First-principles data

According to LC-ωPBE-D3(BJ)/SMD//B3LYP-D4, the aqueous cleavage of the Al-O bond of AlF2(H2O)-OAl(OH)2(H2O) (a cluster model of Al2O3) by HF (3 further explicit waters, etchant at 1 mol/L, a path on which the metal first binds the new group) (remark: this method missed its lab check; the change with temperature is unreliable; the metal has fewer neighbors than in many solids, so may react far more easily than its film; the metal may hold too few waters; ωB97M-V's barriers on metals are below measured ones; forms with a further bridge, which can be much lower, were left out) has a lg(k/s⁻¹) per bond from Eyring theory at 80 °C and c(etchant) = 1 mol/L of 7.4.
At the r2SCAN-D4/SMD//B3LYP-D4 level, the aqueous cleavage of the Si-H bond of SiH(CH3)2-H (a cluster model of hydrogen-rich SiC or SiCO) by F⁻ (3 further explicit waters, etchant at 1 mol/L, associative path) (remark: this method missed its lab check; the change with temperature is unreliable) shows a lg(k/s⁻¹) per bond from Eyring theory at 80 °C and c(etchant) = 1 mol/L of -1.3.
According to ωB97M-V/C-PCM//B3LYP-D4, the aqueous cleavage of the Si-N bond of Si(OSi(OH)3)(OH)2-NHSiH3 (a cluster model of nitride with silica on it) by OH⁻ with N(CH3)4⁺ (3 further explicit waters, etchant at 1 mol/L, its parts already together, associative path) (remark: this method missed its lab check; the change with temperature is unreliable; ωB97M-V's Si-N barriers are far below those from measured etch rates) has a base-10 logarithm of the per-bond Eyring rate in s⁻¹ at 80 °C and a pre-associated etchant concentration of 1 mol L⁻¹ of 4.6.
At the DLPNO-CCSD(T)/CBS//B3LYP-D4 plus ωB97M-V/SMD solvation level, the wet-etch reaction in which HF in water breaks the Si-Si bond of silicon modeled as a Si(SiH3)(OH)2-SiH3 cluster (1 further explicit water, etchant at 1 mol/L, associative path) (remark: this method missed its lab check; the change with temperature is unreliable) shows a lg(k/s⁻¹) per bond from Eyring theory at 80 °C and c(etchant) = 1 mol/L of -3.3.
At the ωB97M-V/C-PCM//B3LYP-D4 level, HF-mediated Ge–O bond scission in the SiGe model cluster Ge(SiH3)3-OH in water (3 further explicit waters, etchant at 1 mol/L, direct path with no adduct) (remark: this method missed its lab check; the change with temperature is unreliable) shows a lg(k/s⁻¹) per bond from Eyring theory at 80 °C and c(etchant) = 1 mol/L of -0.3.
According to ωB97M-V/C-PCM//B3LYP-D4, the aqueous-phase reaction of OH⁻/N(CH3)4⁺ with the low-k OSG model cluster Si(OSiH3)(CH3)2–OSiH3 that breaks the Si–O bond (3 further explicit waters, etchant at 1 mol/L, its parts already together, associative path) (remark: this method missed its lab check; the change with temperature is unreliable) has a base-10 logarithm of the per-bond Eyring rate in s⁻¹ at 80 °C and a pre-associated etchant concentration of 1 mol L⁻¹ of 3.3.
At the r2SCAN-D4/SMD//B3LYP-D4 level, the aqueous cleavage of the Si-N bond of Si(OSiH3)(NH2)2-NHSiH3 (a cluster model of silicon oxynitride) by HF2⁻ with NH4⁺ (3 further explicit waters, etchant at 1 mol/L, its parts already together, associative path) (remark: this method missed its lab check; the change with temperature is unreliable; probably overstates the barrier, as another protonated group would leave first; another path, with a much lower barrier, may be taken instead; ωB97M-V's Si-N barriers are far below those from measured etch rates) shows a base-10 logarithm of the per-bond Eyring rate in s⁻¹ at 80 °C and a pre-associated etchant concentration of 1 mol L⁻¹ of 5.0.
According to DLPNO-CCSD(T)/CBS//B3LYP-D4 plus ωB97M-V/SMD solvation, Si–Si bond oxidation in Si(SiH3)F2-SiH3 (Si cluster model) by aqueous HO2⁻ (2 further explicit waters, etchant at 1 mol/L, multistep oxidation) (remark: this method missed its lab check; the change with temperature is unreliable) has a lg(k/s⁻¹) per bond from Eyring theory at 80 °C and c(etchant) = 1 mol/L of 7.3.
At the LC-ωPBE-D3(BJ)/SMD//B3LYP-D4 level, the aqueous oxidation of the Si-Si bond of SiH2(NH2)-SiH3 (a cluster model of silicon-rich nitride) by HO2⁻ (3 further explicit waters, etchant at 1 mol/L, multistep oxidation) (remark: this method missed its lab check; the change with temperature is unreliable; probably overstates the barrier, as another protonated group would leave first) shows a lg(k/s⁻¹) per bond from Eyring theory at 80 °C and c(etchant) = 1 mol/L of 2.1.
At the PBE0-D3(BJ)/SMD//B3LYP-D4 level, the aqueous cleavage of the Ge-Si bond of Ge(SiH3)(OH)2-SiH3 (a cluster model of SiGe) by HF (no further explicit waters, etchant at 1 mol/L, direct path with no adduct) (remark: this method missed its lab check; the change with temperature is unreliable; ωB97M-V's barriers for Ge and SiGe are far above those from measured etch rates) shows a lg(k/s⁻¹) per bond from Eyring theory at 80 °C and c(etchant) = 1 mol/L of -13.4.
According to PBE0-D3(BJ)/SMD//B3LYP-D4, the aqueous cleavage of the Sn-O bond of Sn(CH3)(OH)2-OSn(OH)2CH3 (a cluster model of a tin-oxo resist) by HF2⁻ with NH4⁺ (3 further explicit waters, etchant at 1 mol/L, its parts already together, a path on which the metal first binds the new group) (remark: this method missed its lab check; the change with temperature is unreliable; the metal has fewer neighbors than in many solids, so may react far more easily than its film; the metal may hold too few waters; ωB97M-V's barriers on metals are below measured ones; forms with a further bridge, which can be much lower, were left out) has a base-10 logarithm of the per-bond Eyring rate in s⁻¹ at 80 °C and a pre-associated etchant concentration of 1 mol L⁻¹ of 8.6.
According to r2SCAN-D4/SMD//B3LYP-D4, the splitting of the silicon–hydrogen bond of Si(SiH3)3–H (a cluster mimicking silicon) by the F⁻ anion in water (6 further explicit waters, etchant at 1 mol/L, associative path) (remark: this method missed its lab check; the change with temperature is unreliable) has a lg(k/s⁻¹) per bond from Eyring theory at 80 °C and c(etchant) = 1 mol/L of -4.0.
According to r2SCAN-D4/SMD//B3LYP-D4, the aqueous cleavage of the Al-As bond of AlCl2(H2O)-AsH2 (a cluster model of AlAs) by OH⁻ (3 further explicit waters, etchant at 1 mol/L, hydrolysis) (remark: this method missed its lab check; the change with temperature is unreliable; the metal has fewer neighbors than in many solids, so may react far more easily than its film; the metal may hold too few waters; ωB97M-V's barriers on metals are below measured ones) has a lg(k/s⁻¹) per bond from Eyring theory at 80 °C and c(etchant) = 1 mol/L of 7.7.
According to r2SCAN-D4/SMD//B3LYP-D4, the oxidative attack of Br2 on the Ga–N bond of the GaCl2(H2O)–NH2 cluster model of GaN in water (3 further explicit waters, etchant at 1 mol/L, multistep oxidation) (remark: this method missed its lab check; the change with temperature is unreliable; a lower path may exist; rough, as its top isn't a saddle; the metal has fewer neighbors than in many solids, so may react far more easily than its film; the metal may hold too few waters; ωB97M-V's barriers on metals are below measured ones) has a lg(k/s⁻¹) per bond from Eyring theory at 80 °C and c(etchant) = 1 mol/L of -2.1.
At the r2SCAN-D4/SMD//B3LYP-D4 level, HF2⁻-mediated Ta–O bond scission in the Ta2O5 model cluster TaO(OH)2-OTaO(OH)2 in water (1 further explicit water, etchant at 1 mol/L, a path on which the metal first binds the new group) (remark: this method missed its lab check; the change with temperature is unreliable; the metal has fewer neighbors than in many solids, so may react far more easily than its film; the metal may hold too few waters; with so few waters the barrier may be far off; ωB97M-V's barriers on metals are below measured ones; forms with a further bridge, which can be much lower, were left out) shows a lg(k/s⁻¹) per bond from Eyring theory at 80 °C and c(etchant) = 1 mol/L of 4.2.
According to LC-ωPBE-D3(BJ)/SMD//B3LYP-D4, the aqueous cleavage of the Si-N bond of Si(NHSiH3)F2-NHSiH3 (a cluster model of silicon nitride) by F⁻ with NH4⁺ (3 further explicit waters, etchant at 1 mol/L, its parts already together, associative path) (remark: this method missed its lab check; the change with temperature is unreliable; a lower path may exist; ωB97M-V's Si-N barriers are far below those from measured etch rates) has a base-10 logarithm of the per-bond Eyring rate in s⁻¹ at 80 °C and a pre-associated etchant concentration of 1 mol L⁻¹ of 4.3.
According to PBE0-D3(BJ)/SMD//B3LYP-D4, the aqueous cleavage of the Ge-H bond of GeH2(SiH3)-H (a cluster model of SiGe) by acid hydrolysis with H3O⁺ (3 further explicit waters, etchant at 1 mol/L, direct path with no adduct) (remark: this method missed its lab check; the change with temperature is unreliable; ωB97M-V's barriers for Ge and SiGe are far above those from measured etch rates) has a lg(k/s⁻¹) per bond from Eyring theory at 80 °C and c(etchant) = 1 mol/L of -9.7 and a lg(k/s⁻¹) per bond from Eyring theory at 160 °C and c(etchant) = 1 mol/L of -7.1.
According to r2SCAN-D4/SMD//B3LYP-D4, the aqueous cleavage of the Si-Si bond of SiF3-SiH2CH3 (a cluster model of carbon-doped silicon) by HF (3 further explicit waters, etchant at 1 mol/L, associative path) (remark: this method missed its lab check; the change with temperature is unreliable) has a lg(k/s⁻¹) per bond from Eyring theory at 80 °C and c(etchant) = 1 mol/L of -3.8.
At the PBE0-D3(BJ)/SMD//B3LYP-D4 level, the cleavage of the Si–N bond of the silicon nitride cluster model SiF3-NHSiH3 by HF in aqueous solution (4 further explicit waters, etchant at 1 mol/L, associative path) (remark: this method missed its lab check; the change with temperature is unreliable; ωB97M-V's Si-N barriers are far below those from measured etch rates) shows a lg(k/s⁻¹) per bond from Eyring theory at 80 °C and c(etchant) = 1 mol/L of 6.4.
At the LC-ωPBE-D3(BJ)/SMD//B3LYP-D4 level, the aqueous cleavage of the Si-Si bond of SiH(NH2)2-SiH3 (a cluster model of silicon-rich nitride) by F⁻ (3 further explicit waters, etchant at 1 mol/L, associative path) (remark: this method missed its lab check; the change with temperature is unreliable) shows a lg(k/s⁻¹) per bond from Eyring theory at 80 °C and c(etchant) = 1 mol/L of -0.1.
At the r2SCAN-D4/SMD//B3LYP-D4 level, the aqueous cleavage of the Si-C bond of Si(CH3)(OH)2-CH3 (a cluster model of a low-k organosilicate) by HF (3 further explicit waters, etchant at 1 mol/L, dissociative path) (remark: this method missed its lab check; the change with temperature is unreliable) shows a lg(k/s⁻¹) per bond from Eyring theory at 80 °C and c(etchant) = 1 mol/L of -10.2.
At the PBE0-D3(BJ)/SMD//B3LYP-D4 level, the aqueous oxidation of the Ge-Si bond of GeH2-Si on an edge of a ten-atom cage cut from silicon and capped with H, as on a (100) face, with Si elsewhere (a cluster model of SiGe) by H2O2 (3 further explicit waters, etchant at 1 mol/L, multistep oxidation) (remark: this method missed its lab check; the change with temperature is unreliable; ωB97M-V's barriers for Ge and SiGe are far above those from measured etch rates) shows a lg(k/s⁻¹) per bond from Eyring theory at 80 °C and c(etchant) = 1 mol/L of -6.4.
At the PBE0-D3(BJ)/SMD//B3LYP-D4 level, the aqueous cleavage of the Hf-O bond of HfF3-OSi(OH)3 (a cluster model of a silicate of Hf) by acid hydrolysis with H3O⁺ (3 further explicit waters, etchant at 1 mol/L, hydrolysis) (remark: this method missed its lab check; the change with temperature is unreliable; B3LYP-D4 and ωB97M-V disagree, so the saddle may be misplaced; the metal has fewer neighbors than in many solids, so may react far more easily than its film; the metal may hold too few waters; ωB97M-V's barriers on metals are below measured ones; forms with a further bridge, which can be much lower, were left out) shows a lg(k/s⁻¹) per bond from Eyring theory at 80 °C and c(etchant) = 1 mol/L of 8.2 and a lg(k/s⁻¹) per bond from Eyring theory at 160 °C and c(etchant) = 1 mol/L of 9.1.
At the r2SCAN-D4/SMD//B3LYP-D4 level, HF-mediated Si–Ge bond scission in the SiGe model cluster Si(OH)3-Ge(GeH3)3 in water (3 further explicit waters, etchant at 1 mol/L, associative path) (remark: this method missed its lab check; the change with temperature is unreliable; ωB97M-V's barriers for Ge and SiGe are far above those from measured etch rates) shows a lg(k/s⁻¹) per bond from Eyring theory at 80 °C and c(etchant) = 1 mol/L of 4.9.
According to ωB97M-V/C-PCM//B3LYP-D4, wet-chemical scission of the organosilicate low-k model compound Si(CH3)2(OH)–OSi(OH)3 at its Si–O bond by HF combined with H3PO4 in aqueous medium (3 further explicit waters, etchant at 1 mol/L, its parts already together, associative path) (remark: this method missed its lab check; the change with temperature is unreliable) has a base-10 logarithm of the per-bond Eyring rate in s⁻¹ at 80 °C and a pre-associated etchant concentration of 1 mol L⁻¹ of -2.7 and a base-10 logarithm of the per-bond Eyring rate in s⁻¹ at 160 °C and a pre-associated etchant concentration of 1 mol L⁻¹ of -2.0.
According to ωB97M-V/C-PCM//B3LYP-D4, the aqueous cleavage of the Hf-O bond of Hf(OH)3-OHf(OH)3 (a cluster model of HfO2) by HF2⁻ with NH4⁺ (3 further explicit waters, etchant at 1 mol/L, its parts already together, a path on which the metal first binds the new group) (remark: this method missed its lab check; the change with temperature is unreliable; the metal has fewer neighbors than in many solids, so may react far more easily than its film; the metal may hold too few waters; ωB97M-V's barriers on metals are below measured ones; forms with a further bridge, which can be much lower, were left out) has a base-10 logarithm of the per-bond Eyring rate in s⁻¹ at 80 °C and a pre-associated etchant concentration of 1 mol L⁻¹ of 4.7.
According to ωB97M-V/C-PCM//B3LYP-D4, OH⁻-mediated In–N bond scission in the InN model cluster In(NH2)2(NH3)-NHIn(NH2)2(NH3) in water (3 further explicit waters, etchant at 1 mol/L, hydrolysis) (remark: this method missed its lab check; the change with temperature is unreliable; the metal has fewer neighbors than in many solids, so may react far more easily than its film; the metal may hold too few waters; ωB97M-V's barriers on metals are below measured ones; forms with a further bridge, which can be much lower, were left out) has a lg(k/s⁻¹) per bond from Eyring theory at 80 °C and c(etchant) = 1 mol/L of 6.6.
According to ωB97M-V/C-PCM//B3LYP-D4, the aqueous cleavage of the Hf-O bond of Hf(OH)3-OY(OH)2(H2O) (a cluster model of doped or mixed HfO2) by HF (3 further explicit waters, etchant at 1 mol/L, a path on which the metal first binds the new group) (remark: this method missed its lab check; the change with temperature is unreliable; a structure keeps a stray imaginary mode; the metal has fewer neighbors than in many solids, so may react far more easily than its film; the metal may hold too few waters; ωB97M-V's barriers on metals are below measured ones; forms with a further bridge, which can be much lower, were left out) has a lg(k/s⁻¹) per bond from Eyring theory at 80 °C and c(etchant) = 1 mol/L of 3.9.
According to DLPNO-CCSD(T)/CBS//B3LYP-D4 plus ωB97M-V/SMD solvation, the aqueous cleavage of the Si-N bond of Si(NH2)3-NH2 (a cluster model of silicon nitride) by H3PO4 (no further explicit waters, etchant at 1 mol/L, associative path) (remark: this method missed its lab check; the change with temperature is unreliable; ωB97M-V's Si-N barriers are far below those from measured etch rates) has a lg(k/s⁻¹) per bond from Eyring theory at 80 °C and c(etchant) = 1 mol/L of 7.8 and a lg(k/s⁻¹) per bond from Eyring theory at 160 °C and c(etchant) = 1 mol/L of 9.2.
According to r2SCAN-D4/SMD//B3LYP-D4, the aqueous oxidation of the Si-H bond of Si(OSiH3)2(SiH3)-H (a cluster model of silicon's native oxide) by HO2⁻ (3 further explicit waters, etchant at 1 mol/L, multistep oxidation) (remark: this method missed its lab check; the change with temperature is unreliable) has a lg(k/s⁻¹) per bond from Eyring theory at 80 °C and c(etchant) = 1 mol/L of 8.6.
At the r2SCAN-D4/SMD//B3LYP-D4 level, the Mo-N bond-breaking reaction in wet etching of an oxidized molybdenum nitride surface (modeled as the cluster MoO2(OH)-NHMoO2OH) by aqueous HF2⁻ (3 further explicit waters, etchant at 1 mol/L, a path on which the metal first binds the new group) (remark: this method missed its lab check; the change with temperature is unreliable; another path, with a much lower barrier, may be taken instead; the metal has fewer neighbors than in many solids, so may react far more easily than its film; the metal may hold too few waters; ωB97M-V's barriers on metals are below measured ones; forms with a further bridge, which can be much lower, were left out) shows a lg(k/s⁻¹) per bond from Eyring theory at 80 °C and c(etchant) = 1 mol/L of 9.3.
At the LC-ωPBE-D3(BJ)/SMD//B3LYP-D4 level, water-induced Sc–N bond scission in aqueous ScCl2(H2O)-NHSc(OH)2(H2O) (a molecular model of ScN) (3 further explicit waters, in pure water, hydrolysis) (remark: this method missed its lab check; the change with temperature is unreliable; the metal has fewer neighbors than in many solids, so may react far more easily than its film; the metal may hold too few waters; ωB97M-V's barriers on metals are below measured ones; forms with a further bridge, which can be much lower, were left out) shows a base-10 logarithm of the per-bond Eyring rate (s⁻¹) in neat water at 80 °C of 3.2 and a base-10 logarithm of the per-bond Eyring rate (s⁻¹) in neat water at 160 °C of 4.8.